First-principles data

RuPt8 (I4/mmm); DFT (PBEsol); single-crystal elastic constant C33: 387.1 GPa; single-crystal elastic constant C44: 106.7 GPa; ν_VRH: 0.363; longitudinal sound velocity v_l (polycrystalline): 4.467 km s⁻¹; polycrystalline transverse sound velocity: 2.071 km s⁻¹; Debye temperature (elastic): 282.6 K
CsCuF3 (P4/mbm); DFT (PBEsol) (remark: doubtful); single-crystal elastic constant C44: 24.23 GPa; ν_VRH: 0.258; longitudinal sound velocity v_l (polycrystalline): 3.334 km s⁻¹; polycrystalline transverse sound velocity: 1.903 km s⁻¹; Debye temperature (elastic): 248.6 K
PtAu4Cu5 (P4/mmm), (110) surface, 7.9 Å thin film; DFT-LDA; work function φ: 5.10 eV
YZnSbO (P4/nmm); DFT (r2SCAN); heat of formation: -1.89 eV per atom
CaV3O8 (C2/m), (110) surface, 9.3 Å thin film; LDA+U; net magnetization: 0.08 μB per atom
ZrF4 (P21/c), (001) surface, 7.7 Å film; WC; CBM depth below vacuum: 4.91 eV
ScGeO (P4/nmm), (100) surface, 7.4 Å film; WC; D(E) averaged from about 0.2 eV below to about 0.2 eV above E_F: 0.335 states/eV per atom
Ba2Sc2O5 (Ima2), neutral O vacancy (6-fold site), supercell of 36 atoms; DFT (r2SCAN); highest spin magnetic moment among all atomic sites: 0.036 μ_B
Pt2Si (P-62m), Ge substituting for Si (site 1 of 2), 16.7% Ge; DFT (PBEsol); D(E) averaged from about 0.4 eV below to about 0.4 eV above E_F: 0.229 states/eV per atom
V3Mo (Cmcm), (110) surface, 4.9 Å thin film; rev-vdW-DF2 (remark: doubtful: it includes the strain energy of another functional's geometry); surface energy σ: 3.00 J m-2
Zr3Ni2Si4 (C2/m), neutral Si vacancy (3-fold site), supercell of 27 atoms; r2SCAN+rVV10; D(E) averaged from about 0.4 eV below to about 0.4 eV above E_F: 0.474 states/eV per atom
LaC8 (P6/mmm), (10-11) surface, 12.7 Å thin film; DFT (PBEsol); theoretical bandgap energy: 0.00 eV